Relaxed structures from a DFT study of interstitial N at the perfect basal screw dislocation in GaN (P63mc)

They can include metastable forms and reference structures, such as a clean host or a free molecule. Learned potentials proposed many of the starting structures, and made any amorphous part.

The defect in the perfect supercell (Ga288N289, charge +2, net moment 1 μB), relaxed in r2SCAN:
577
Lattice="16.5425 -15.5511 0 16.5425 15.5511 0 0 0 12.7345" pbc="T T T"
N 18.389 -13.635 0.013
Ga 14.67 -13.001 0.014
N 14.635 -11.03 0.039
N 20.293 -11.018 0.024
Ga 12.774 -10.371 0.037
N 12.862 -8.424 0.003
N 18.403 -8.357 0.032
N 23.898 -8.421 0.003
Ga 9.184 -7.78 0.003
Ga 14.687 -7.75 0.026
Ga 20.266 -7.73 0.005
N 9.193 -5.829 0.002
N 14.705 -5.819 0.002
N 20.226 -5.802 0.001
N 25.73 -5.83 0.002
Ga 7.353 -5.191 0.002
Ga 12.859 -5.179 0.002
Ga 18.382 -5.176 0.002
Ga 23.897 -5.184 0.003
N 7.356 -3.237 0.001
N 12.868 -3.234 0.001
N 18.378 -3.232 0
N 23.889 -3.234 0.002
N 29.396 -3.246 0.003
Ga 3.689 -2.618 0.003
Ga 9.195 -2.599 0.002
Ga 14.704 -2.588 0.001
Ga 20.217 -2.586 0.003
Ga 25.727 -2.6 0.002
N 3.693 -0.657 0.003
N 31.221 -0.674 0.025
N 9.195 -0.646 0.001
N 14.706 -0.641 0
N 20.215 -0.639 0.002
N 25.724 -0.647 0.002
Ga 1.863 -0.077 0.042
Ga 7.362 -0.011 0.002
Ga 12.869 -0.002 0.001
Ga 18.378 0.003 0.001
Ga 23.886 -0.003 0.002
Ga 29.381 -0.023 0.008
N 7.357 1.944 0
N 12.868 1.949 0.001
N 23.886 1.948 0.002
N 29.385 1.936 0.006
N 18.378 1.953 0.001
Ga 3.696 2.569 0.002
Ga 9.201 2.583 0.001
Ga 14.706 2.59 0.001
Ga 20.215 2.591 0.001
Ga 25.719 2.582 0.004
N 9.203 4.536 0.001
N 14.707 4.542 0.001
N 20.217 4.543 0.001
N 25.723 4.537 0.005
Ga 7.377 5.178 0.002
Ga 12.872 5.178 0.001
Ga 18.379 5.181 0.001
Ga 23.882 5.178 0.003
N 12.867 7.132 0.001
N 18.38 7.136 0.001
N 23.893 7.131 0.002
Ga 9.199 7.77 0.002
Ga 14.705 7.768 0.001
Ga 20.218 7.77 0.002
N 14.702 9.725 0.001
N 20.219 9.727 0.002
Ga 12.859 10.351 0.002
Ga 18.381 10.358 0.001
N 18.381 12.324 0.001
Ga 14.688 12.92 0.015
Ga 18.591 -10.228 0.278
N 15.623 -13.605 1.588
Ga 17.456 -12.977 1.594
N 11.916 -11.023 1.618
N 17.466 -11.009 1.591
Ga 15.616 -10.358 1.599
Ga 21.212 -10.369 1.635
N 10.106 -8.422 1.594
N 15.626 -8.415 1.592
N 21.147 -8.419 1.596
Ga 11.935 -7.774 1.601
Ga 22.994 -7.773 1.598
Ga 17.448 -7.734 1.624
N 6.436 -5.828 1.593
N 11.949 -5.828 1.594
N 17.458 -5.805 1.598
N 22.975 -5.825 1.594
Ga 10.107 -5.188 1.594
Ga 15.617 -5.168 1.599
Ga 21.145 -5.171 1.601
Ga 26.65 -5.192 1.594
N 4.6 -3.239 1.596
N 10.113 -3.237 1.593
N 15.622 -3.227 1.593
N 21.134 -3.227 1.595
N 26.644 -3.239 1.594
Ga 6.44 -2.603 1.594
Ga 11.949 -2.594 1.594
Ga 17.461 -2.587 1.593
Ga 22.974 -2.591 1.594
Ga 28.479 -2.606 1.597
N 0.91 -0.658 1.607
N 28.476 -0.65 1.6
N 6.441 -0.647 1.594
N 11.951 -0.644 1.593
N 17.461 -0.64 1.592
N 22.97 -0.641 1.593
Ga 4.61 -0.016 1.601
Ga 10.115 -0.007 1.593
Ga 15.624 0.001 1.593
Ga 21.133 0.001 1.593
Ga 26.636 -0.012 1.597
Ga 32.157 -0.022 1.599
N 4.599 1.943 1.593
N 10.113 1.945 1.593
N 26.637 1.942 1.596
N 15.623 1.951 1.592
N 21.132 1.951 1.593
Ga 6.45 2.575 1.595
Ga 11.953 2.586 1.593
Ga 17.46 2.592 1.593
Ga 22.968 2.588 1.594
Ga 28.467 2.572 1.603
N 6.471 4.53 1.601
N 11.954 4.539 1.593
N 17.462 4.544 1.592
N 22.971 4.54 1.595
Ga 10.121 5.176 1.594
Ga 15.625 5.18 1.592
Ga 21.132 5.18 1.593
Ga 26.62 5.178 1.605
N 10.11 7.129 1.594
N 15.624 7.135 1.592
N 21.137 7.134 1.593
Ga 11.95 7.767 1.594
Ga 17.462 7.769 1.593
Ga 22.973 7.769 1.594
N 11.944 9.72 1.595
N 17.462 9.726 1.592
Ga 15.621 10.349 1.596
Ga 21.141 10.356 1.595
N 15.62 12.305 1.599
Ga 17.456 12.931 1.602
N 18.38 -13.603 3.179
Ga 14.695 -12.972 3.188
N 14.706 -11.014 3.18
N 20.222 -11.012 3.184
Ga 12.857 -10.374 3.192
Ga 18.386 -10.37 3.221
N 12.866 -8.423 3.185
N 18.382 -8.421 3.186
N 23.9 -8.422 3.187
Ga 9.184 -7.78 3.187
Ga 14.695 -7.774 3.192
Ga 20.226 -7.771 3.188
N 9.193 -5.829 3.185
N 14.705 -5.827 3.185
N 20.217 -5.825 3.184
N 25.731 -5.829 3.186
Ga 7.354 -5.191 3.185
Ga 12.864 -5.184 3.187
Ga 18.384 -5.169 3.191
Ga 23.897 -5.185 3.187
N 7.357 -3.238 3.185
N 12.869 -3.236 3.185
N 18.379 -3.227 3.186
N 23.889 -3.236 3.186
N 29.404 -3.239 3.186
Ga 3.679 -2.605 3.186
Ga 9.195 -2.6 3.185
Ga 14.703 -2.588 3.187
Ga 20.217 -2.585 3.187
Ga 25.726 -2.599 3.186
N 3.677 -0.646 3.185
N 9.196 -0.647 3.185
N 14.706 -0.64 3.185
N 20.215 -0.638 3.185
N 25.723 -0.647 3.187
N 31.241 -0.647 3.187
Ga 1.841 -0.015 3.192
Ga 7.362 -0.012 3.187
Ga 12.869 -0.002 3.185
Ga 18.378 0.002 3.185
Ga 23.885 -0.005 3.186
Ga 29.399 -0.015 3.187
N 7.358 1.942 3.186
N 12.869 1.948 3.184
N 23.886 1.947 3.186
N 29.406 1.943 3.185
N 18.377 1.952 3.184
Ga 3.683 2.579 3.186
Ga 9.201 2.582 3.186
Ga 14.707 2.589 3.184
Ga 20.214 2.591 3.185
Ga 25.719 2.582 3.189
N 9.206 4.535 3.188
N 14.708 4.541 3.184
N 20.215 4.543 3.184
N 25.72 4.536 3.193
Ga 7.382 5.178 3.195
Ga 12.873 5.177 3.184
Ga 18.378 5.18 3.185
Ga 23.882 5.178 3.188
N 12.867 7.13 3.185
N 18.38 7.134 3.184
N 23.893 7.131 3.186
Ga 9.199 7.771 3.186
Ga 14.705 7.766 3.186
Ga 20.218 7.768 3.185
N 14.702 9.721 3.186
N 20.22 9.723 3.186
Ga 12.864 10.357 3.185
Ga 18.382 10.354 3.187
N 18.383 12.312 3.187
Ga 14.698 12.944 3.188
N 15.62 -13.606 4.777
Ga 17.457 -12.981 4.776
N 11.945 -11.017 4.778
N 17.452 -11.023 4.776
Ga 15.613 -10.372 4.778
Ga 21.155 -10.371 4.775
N 10.109 -8.423 4.777
N 15.625 -8.422 4.778
N 21.14 -8.421 4.776
Ga 11.941 -7.78 4.777
Ga 17.459 -7.769 4.777
Ga 22.984 -7.777 4.776
N 6.435 -5.828 4.777
N 11.95 -5.831 4.777
N 17.462 -5.824 4.777
N 22.973 -5.828 4.777
Ga 10.109 -5.189 4.777
Ga 15.622 -5.179 4.777
Ga 21.14 -5.181 4.777
Ga 26.651 -5.191 4.777
N 4.598 -3.237 4.776
N 10.114 -3.238 4.777
N 15.624 -3.233 4.777
N 21.133 -3.234 4.777
N 26.647 -3.238 4.777
Ga 6.438 -2.603 4.776
Ga 11.949 -2.595 4.777
Ga 17.459 -2.584 4.777
Ga 22.971 -2.594 4.777
Ga 28.483 -2.603 4.777
N 0.916 -0.645 4.776
N 6.436 -0.647 4.776
N 11.952 -0.645 4.777
N 17.46 -0.638 4.777
N 22.968 -0.643 4.777
N 28.483 -0.647 4.777
Ga 4.603 -0.013 4.776
Ga 10.117 -0.008 4.776
Ga 15.623 0.002 4.777
Ga 21.132 0.001 4.777
Ga 26.642 -0.01 4.777
Ga 32.16 -0.015 4.777
N 4.598 1.945 4.775
N 10.115 1.944 4.776
N 26.647 1.945 4.777
N 15.623 1.952 4.777
N 21.131 1.951 4.777
Ga 6.443 2.58 4.776
Ga 11.954 2.586 4.776
Ga 17.46 2.591 4.777
Ga 22.966 2.588 4.777
Ga 28.48 2.579 4.777
N 6.441 4.536 4.776
N 11.958 4.538 4.776
N 17.462 4.543 4.777
N 22.967 4.54 4.777
Ga 10.128 5.177 4.776
Ga 15.625 5.178 4.777
Ga 21.13 5.18 4.777
Ga 26.643 5.176 4.777
N 10.113 7.13 4.776
N 15.624 7.132 4.776
N 21.137 7.133 4.777
Ga 11.952 7.768 4.776
Ga 17.461 7.767 4.777
Ga 22.972 7.77 4.777
N 11.945 9.722 4.777
N 17.46 9.723 4.776
Ga 15.622 10.356 4.776
Ga 21.14 10.358 4.776
N 15.622 12.314 4.776
Ga 17.46 12.945 4.776
Ga 18.388 -10.371 6.331
N 18.381 -13.604 6.371
Ga 14.695 -12.972 6.366
N 14.707 -11.014 6.376
N 20.224 -11.012 6.367
Ga 12.857 -10.374 6.364
N 12.867 -8.424 6.37
N 18.382 -8.421 6.368
N 23.9 -8.422 6.365
Ga 9.184 -7.78 6.367
Ga 14.696 -7.774 6.363
Ga 20.226 -7.771 6.364
N 9.193 -5.829 6.368
N 14.705 -5.828 6.369
N 20.217 -5.825 6.369
N 25.731 -5.829 6.367
Ga 7.354 -5.191 6.368
Ga 12.864 -5.184 6.367
Ga 18.384 -5.17 6.363
Ga 23.897 -5.185 6.366
N 7.357 -3.238 6.367
N 12.869 -3.236 6.369
N 18.379 -3.227 6.368
N 23.889 -3.236 6.368
N 29.404 -3.239 6.368
Ga 3.679 -2.606 6.366
Ga 9.195 -2.6 6.368
Ga 14.703 -2.588 6.367
Ga 20.217 -2.586 6.367
Ga 25.726 -2.599 6.367
N 3.677 -0.646 6.367
N 9.197 -0.647 6.367
N 14.706 -0.64 6.368
N 20.215 -0.638 6.368
N 25.723 -0.647 6.366
N 31.241 -0.647 6.367
Ga 1.841 -0.016 6.36
Ga 7.363 -0.012 6.365
Ga 12.869 -0.002 6.368
Ga 18.378 0.002 6.369
Ga 23.886 -0.005 6.367
Ga 29.399 -0.015 6.366
N 7.359 1.942 6.365
N 12.869 1.948 6.369
N 23.886 1.947 6.367
N 29.406 1.943 6.369
N 18.377 1.952 6.369
Ga 3.684 2.578 6.365
Ga 9.202 2.582 6.366
Ga 14.707 2.589 6.369
Ga 20.214 2.591 6.369
Ga 25.719 2.582 6.365
N 9.207 4.535 6.364
N 14.708 4.541 6.369
N 20.215 4.543 6.369
N 25.721 4.536 6.362
Ga 7.383 5.178 6.356
Ga 12.873 5.177 6.369
Ga 18.378 5.18 6.369
Ga 23.882 5.178 6.366
N 12.867 7.13 6.368
N 18.38 7.134 6.369
N 23.893 7.131 6.368
Ga 9.199 7.771 6.366
Ga 14.705 7.766 6.367
Ga 20.218 7.768 6.368
N 14.702 9.721 6.366
N 20.22 9.723 6.367
Ga 12.864 10.357 6.368
Ga 18.382 10.354 6.366
N 18.383 12.311 6.365
Ga 14.698 12.944 6.365
N 11.918 -11.023 7.938
Ga 21.216 -10.37 7.915
Ga 17.449 -7.737 7.931
N 0.91 -0.659 7.945
N 6.474 4.53 7.949
Ga 17.456 12.931 7.95
N 15.623 -13.605 7.966
Ga 17.457 -12.978 7.956
N 17.469 -11.01 7.96
Ga 15.618 -10.359 7.957
N 10.106 -8.422 7.96
N 15.626 -8.416 7.963
N 21.147 -8.419 7.957
Ga 11.936 -7.774 7.954
Ga 22.994 -7.773 7.955
N 6.436 -5.829 7.96
N 11.95 -5.828 7.961
N 17.459 -5.808 7.956
N 22.975 -5.825 7.959
Ga 10.108 -5.188 7.96
Ga 15.618 -5.169 7.955
Ga 21.144 -5.171 7.952
Ga 26.65 -5.192 7.959
N 4.6 -3.239 7.956
N 10.113 -3.237 7.96
N 15.622 -3.228 7.96
N 21.134 -3.228 7.958
N 26.644 -3.239 7.959
Ga 6.441 -2.604 7.958
Ga 11.949 -2.594 7.959
Ga 17.461 -2.587 7.96
Ga 22.974 -2.591 7.959
Ga 28.479 -2.606 7.957
N 28.476 -0.65 7.954
N 6.441 -0.647 7.958
N 11.951 -0.644 7.96
N 17.461 -0.64 7.961
N 22.97 -0.642 7.96
Ga 4.611 -0.017 7.95
Ga 10.115 -0.007 7.959
Ga 15.624 0.001 7.96
Ga 21.133 0.001 7.96
Ga 26.636 -0.012 7.957
Ga 32.157 -0.022 7.954
N 4.601 1.942 7.957
N 10.113 1.945 7.959
N 26.638 1.942 7.958
N 15.623 1.951 7.961
N 21.132 1.951 7.96
Ga 6.451 2.575 7.956
Ga 11.953 2.586 7.96
Ga 17.46 2.592 7.96
Ga 22.968 2.588 7.959
Ga 28.467 2.572 7.951
N 11.954 4.539 7.96
N 17.462 4.544 7.961
N 22.971 4.54 7.959
Ga 10.121 5.176 7.959
Ga 15.625 5.18 7.961
Ga 21.132 5.18 7.96
Ga 26.621 5.178 7.95
N 10.11 7.129 7.959
N 15.624 7.135 7.96
N 21.137 7.134 7.96
Ga 11.95 7.767 7.959
Ga 17.462 7.769 7.96
Ga 22.973 7.769 7.96
N 11.944 9.72 7.958
N 17.462 9.726 7.96
Ga 15.621 10.349 7.957
Ga 21.141 10.355 7.957
N 15.62 12.305 7.954
Ga 18.6 -10.236 9.272
N 18.393 -13.638 9.534
Ga 14.671 -13.001 9.54
N 14.639 -11.029 9.52
N 20.302 -11.02 9.523
Ga 12.775 -10.371 9.52
N 18.403 -8.364 9.525
Ga 14.688 -7.751 9.53
Ga 20.266 -7.732 9.548
Ga 3.689 -2.618 9.55
N 3.694 -0.658 9.548
N 31.221 -0.674 9.528
Ga 1.864 -0.079 9.508
Ga 29.381 -0.023 9.545
N 29.386 1.937 9.549
Ga 3.699 2.568 9.548
N 25.724 4.537 9.549
Ga 7.378 5.178 9.55
Ga 14.688 12.92 9.538
N 12.863 -8.424 9.552
N 23.898 -8.421 9.55
Ga 9.184 -7.78 9.551
N 9.193 -5.829 9.552
N 14.705 -5.82 9.552
N 20.226 -5.804 9.552
N 25.73 -5.83 9.551
Ga 7.353 -5.191 9.552
Ga 12.86 -5.179 9.552
Ga 18.382 -5.176 9.552
Ga 23.897 -5.184 9.55
N 7.357 -3.238 9.551
N 12.868 -3.234 9.553
N 18.378 -3.233 9.554
N 23.889 -3.234 9.552
N 29.396 -3.246 9.55
Ga 9.195 -2.599 9.551
Ga 14.704 -2.588 9.553
Ga 20.217 -2.586 9.551
Ga 25.727 -2.599 9.551
N 9.195 -0.646 9.552
N 14.706 -0.641 9.553
N 20.215 -0.639 9.552
N 25.724 -0.647 9.551
Ga 7.362 -0.012 9.551
Ga 12.869 -0.002 9.552
Ga 18.378 0.003 9.552
Ga 23.886 -0.003 9.551
N 7.357 1.944 9.552
N 12.868 1.949 9.552
N 23.886 1.948 9.552
N 18.378 1.953 9.552
Ga 9.201 2.583 9.551
Ga 14.706 2.59 9.552
Ga 20.215 2.591 9.552
Ga 25.719 2.582 9.55
N 9.203 4.536 9.552
N 14.707 4.542 9.552
N 20.217 4.543 9.552
Ga 12.872 5.178 9.552
Ga 18.379 5.181 9.552
Ga 23.882 5.178 9.551
N 12.867 7.132 9.552
N 18.38 7.136 9.553
N 23.893 7.131 9.552
Ga 9.199 7.77 9.551
Ga 14.705 7.768 9.552
Ga 20.218 7.77 9.552
N 14.702 9.725 9.552
N 20.219 9.727 9.551
Ga 12.859 10.351 9.551
Ga 18.381 10.358 9.552
N 18.381 12.324 9.552
N 15.536 -13.705 11.145
Ga 17.408 -13.476 11.139
N 16.986 -11.39 11.128
N 11.929 -11.016 11.145
N 17.96 -10.706 11.142
Ga 21.184 -10.357 11.143
Ga 15.204 -10.275 11.149
N 10.106 -8.422 11.144
N 15.613 -8.427 11.146
N 21.142 -8.411 11.144
Ga 11.934 -7.774 11.145
Ga 17.469 -7.779 11.145
Ga 22.997 -7.773 11.144
N 6.437 -5.829 11.144
N 11.949 -5.828 11.144
N 17.46 -5.841 11.144
N 22.976 -5.825 11.144
Ga 10.107 -5.187 11.144
Ga 15.623 -5.176 11.144
Ga 21.15 -5.162 11.144
Ga 26.649 -5.192 11.144
N 4.602 -3.241 11.144
N 10.113 -3.237 11.144
N 15.625 -3.234 11.144
N 21.136 -3.222 11.144
N 26.643 -3.239 11.144
Ga 6.442 -2.603 11.143
Ga 11.948 -2.592 11.144
Ga 17.461 -2.585 11.144
Ga 22.976 -2.588 11.144
Ga 28.48 -2.609 11.144
N 28.479 -0.652 11.144
N 0.911 -0.611 11.143
N 6.439 -0.646 11.143
N 11.951 -0.643 11.144
N 17.461 -0.639 11.144
N 22.971 -0.64 11.144
Ga 32.09 -0.119 11.144
Ga 4.608 -0.018 11.143
Ga 10.115 -0.006 11.144
Ga 15.623 0.002 11.144
Ga 21.133 0 11.144
Ga 26.637 -0.012 11.144
N 4.598 1.947 11.143
N 10.113 1.946 11.143
N 26.638 1.944 11.144
N 15.623 1.952 11.144
N 21.132 1.951 11.144
Ga 6.451 2.582 11.143
Ga 11.953 2.587 11.144
Ga 17.46 2.592 11.144
Ga 22.967 2.588 11.144
Ga 28.467 2.573 11.144
N 6.453 4.537 11.143
N 11.954 4.539 11.144
N 17.462 4.544 11.144
N 22.971 4.541 11.144
Ga 10.121 5.176 11.143
Ga 15.625 5.18 11.144
Ga 21.132 5.181 11.144
Ga 26.622 5.177 11.144
N 10.11 7.129 11.144
N 15.624 7.135 11.144
N 21.137 7.135 11.144
Ga 11.949 7.766 11.144
Ga 17.461 7.77 11.144
Ga 22.974 7.769 11.144
N 11.942 9.719 11.144
N 17.461 9.729 11.144
Ga 15.621 10.356 11.144
Ga 21.142 10.354 11.144
N 15.619 12.323 11.144
Ga 17.46 12.941 11.143
